First-principles data

At the HSE06 level, monoclinic Al5 Ga2 P2 Sb6 Si1 [Cm, #8] (near pair) (remark: doubtful: it includes the strain energy of another functional's geometry) shows an interaction energy of the pair (negative for attraction) of -0.460 eV.
According to LDA (VWN), cubic ordered Ba₀.₇₅Ca₀.₂₅O [Pm-3m, #221] has a mean electron effective mass of 0.52 m_e.